Simulation summary

K5Hg3Sn2Bi [Cmc21, No. 36]
functional: r2SCAN+rVV10
ρ_calc: 5.25 g cm⁻³
E_hull (compound itself excluded from the hull): 76 meV atom⁻¹
crystal binding energy relative to isolated atoms: 1.77 eV per atom
electronic density of states at the Fermi level N(E_F): 0.04 per eV per atom

Bi14Fe12O39 [C2]
functional: r2SCAN+rVV10
energy of the FM state above the lowest magnetic order (collinear or noncollinear): 270 meV per magnetic atom

magnesium sulfate [Cmcm, No. 63]
functional: r2SCAN+rVV10
ρ_calc: 3.07 g cm⁻³
E_hull (compound itself excluded from the hull): -92 meV atom⁻¹
crystal binding energy relative to isolated atoms: 4.89 eV per atom
measured: density = 2.93 g/cm³; MgSO4 (phase not stated): cohesive energy = 2708.1 kJ/mol, or 4.6779 eV per atom (298.15 K, atomisation enthalpy at 298 K)

Li2IrTeSe5 [P-1]
functional: r2SCAN meta-GGA
average volume per atom: 22 A^3/atom

Ti10NbW3N14 [P1]
functional: r2SCAN meta-GGA
ρ_calc: 8.04 g cm⁻³
E_hull (compound itself excluded from the hull): 110 meV atom⁻¹
crystal binding energy relative to isolated atoms: 6.63 eV per atom
electronic density of states at the Fermi level N(E_F): 0.37 per eV per atom

Ba4Sb2O9 [P21/c, No. 14]
functional: r2SCAN meta-GGA
compression modulus: 78 GPa

MnNi2 [I4/mmm, No. 139]
functional: r2SCAN meta-GGA
largest local moment: 3.53 μ_B
μ_0M: 0.00 T
magnitude of the spin polarisation of the Fermi-level density of states: 0.00 %
energy of the lowest non-ferromagnetic order relative to the ferromagnetic state: -30 meV per magnetic atom

CuNiO2 [I41/amd, No. 141]
functional: r2SCAN+U
average volume per atom: 10 A^3/atom

Cs3AgO [Pm-3m]
functional: r2SCAN meta-GGA
ρ_calc: 4.31 g cm⁻³
E_hull (compound itself excluded from the hull): 108 meV atom⁻¹
crystal binding energy relative to isolated atoms: 2.15 eV per atom

Ca2MoCu [P4/nmm, No. 129]
functional: r2SCAN meta-GGA
remark: the magnetic order is undecided
largest local moment: 0.12 μ_B
μ_0M: 0.05 T
magnitude of the spin polarisation of the Fermi-level density of states: 16 %

CaCuCoF7 [Imma, No. 74]
functional: r2SCAN+U
largest altermagnetic band splitting: 0.42 eV
mean altermagnetic band splitting: 0.104 eV
altermagnetic (AM) stabilisation energy ΔE = min(E_non-AM) − min(E_AM): 1.1 meV per magnetic atom

Si2O3NH [R3m, No. 160]
functional: r2SCAN+rVV10
ρ_calc: 1.86 g cm⁻³
E_hull (compound itself excluded from the hull): 34 meV atom⁻¹
crystal binding energy relative to isolated atoms: 5.84 eV per atom